DFT results

PET-MAD, by classical dynamics gives Tl3Ge2F11 (space group I4/mmm) (element: F, temperature: 600, vacancies: 2) (remark: an upper limit) a log10 of the F tracer diffusion coefficient (or its upper bound) at 600 K with 2% F vacancies, from MD with a universal interatomic potential of -7.08 cm²/s.